According to r2SCAN+SOC, Co4Pt3 in I4/mmm, #139 has a magnetic moment per atom of 1.25 μB/atom.

According to DFT (PBEsol), CoMn3Ni4 in P4/mmm, #123 has a magnetic moment per atom of 0.97 μB/atom.

At the r2SCAN meta-GGA level, CoFeNi5 in R3m, #160 shows a magnetic moment per atom of 1.15 μB/atom.

At the BEEF-vdW level, Cu2Ni5 in Immm, #71 shows a magnetic moment per atom of 0.33 μB/atom.

At the r2SCAN meta-GGA level, Li2O3Ru in C2/c, #15 (C2 order with 56% unlike pairs) shows a magnetic moment per atom of 0.33 μB/atom.

According to DFT-LDA, Cl2CrF4La in I4/mmm, #139 (+2% biaxial strain in the (001) plane, other dimensions held) has a magnetic moment per atom of 0.38 μB/atom.

According to LDA+SOC, InRhU in P-62m, #189 has a magnetic moment per atom of 0.43 μB/atom.

According to DFT (PBEsol), MnZn2InN in P4/mmm (remark: doubtful) has a magnetic moment per atom of 0.61 μB/atom.

At the DFT (PBEsol) level, O15V8 in P-1, #2 (+0.75% uniaxial strain along [010]) (remark: doubtful: the smearing may have much effect on the result) shows a magnetic moment per atom of 0.43 μB/atom.

According to HSE06 hybrid DFT, Eu4MgSr in P4/mmm, #123 has a magnetic moment per atom of 5.03 μB/atom.

Measurements on unstrained FeSi (phase not stated) find a saturation moment per atom of 0.1 μB (5 K, disordered alloy, per Fe atom, magnetisation measurements). At the r2SCAN+rVV10 level, FeSi in P21/c (+1.6% uniaxial strain along [100]) shows a magnetic moment per atom of 0.48 μB/atom.

At the SCAN level, GaO8V3 in Cm, #8 (spins ferromagnetic) shows a magnetic moment per atom of 0.17 μB/atom.

At the DFT (PBEsol) level, AgCo4Cu in Amm2, #38 shows a magnetic moment per atom of 1.12 μB/atom.

According to DFT (PBEsol), CoIrSi in P6_3/mmc, #194 (on the lattice of CoNiSi) has a magnetic moment per atom of 0.00 μB/atom.

According to DFT-LDA, LiMnBiO in Pmma has a magnetic moment per atom of 0.00 μB/atom.

At the rVV10 level, MnS2 in R-3m, #166 (on the lattice of TiS2) shows a magnetic moment per atom of 1.00 μB/atom.

According to r2SCAN meta-GGA, Co2Ru3 in I4/mmm, #139 (-2.4% uniaxial strain along [001]) (remark: doubtful: it relaxed to a cell whose proportions differ from the given one's by over 8%) has a magnetic moment per atom of 1.06 μB/atom.

According to r2SCAN meta-GGA, infinite-layer LaNiO2 (+0.8% uniaxial strain along [001]) has a magnetic moment per atom of 0.23 μB/atom.

At the DFT (PBEsol) level, WIrCo2 in Cmcm shows a magnetic moment per atom of 0.13 μB/atom.

According to DFT (PBEsol), F5FeRb2 in P4/mmm, #123 has a magnetic moment per atom of 0.00 μB/atom.

According to TM, FeTiAs in P-62m has a magnetic moment per atom of 0.67 μB/atom.

According to r2SCAN meta-GGA, Hf3RhMn2Al3 in P-62m has a magnetic moment per atom of 0.53 μB/atom.

According to BEEF-vdW, BaO6RhSc in P-31c, #163 (-3% biaxial strain in the (0001) plane) has a magnetic moment per atom of 0.22 μB/atom.

According to DFT (PBEsol), Ag2FeS4Si in Pc, #7 (spins parallel) has a magnetic moment per atom of 0.50 μB/atom.

At the r2SCAN meta-GGA level, CuF6Ge in P-31c, #163 shows a magnetic moment per atom of 0.12 μB/atom.

At the r2SCAN meta-GGA level, Al5Co2NiPt2 in Amm2, #38 (+1.2% uniaxial strain along [010]) shows a magnetic moment per atom of 0.17 μB/atom.

At the DFT (PBEsol) level, Mn3Rh4V in Im-3m, #229 shows a magnetic moment per atom of 1.68 μB/atom.

At the DFT-LDA level, MnRbTe2 in I-4m2, #119 shows a magnetic moment per atom of 0.99 μB/atom.

According to DFT-LDA, AuLiMn in I4mm, #107 (on the lattice of MnAuAg) has a magnetic moment per atom of 1.36 μB/atom.

At the r2SCAN meta-GGA level, MnPbTeO6 in P312 (remark: not the ground state) shows a magnetic moment per atom of 0.33 μB/atom.

At the DFT-LDA level, VNi2Ge in I4/mmm shows a magnetic moment per atom of 0.18 μB/atom.

At the r2SCAN meta-GGA level, C2FeY2 in C2/m, #12 (spins ferromagnetic) shows a magnetic moment per atom of 0.19 μB/atom.